Computed values

InPd2Hf2 [P42/mnm], spin-restricted
functional: r²SCAN
volume per atom: 19 Å³/atom

IrNi3O6 [R3]
functional: r²SCAN
volume per atom: 10 Å³/atom

AlCuGe2P4 [I-4]
functional: r²SCAN
volume per atom: 19 Å³/atom

Pt3FeSb3As3Te2 [P21]
functional: r²SCAN+rVV10
volume per atom: 20 Å³/atom